DFT results

Within LDA, a sheet of CdZnCl4 (C2/m) (2 layers) is found to have an ionization potential of 8.1 eV.
a (11-20)-oriented ordered InP0.5Sb0.5 surface (R3m) (8.8 Å thick) was studied in PBE (remark: doubtful: the smearing may have much effect on the result), where its ionization potential equals 4.8 eV.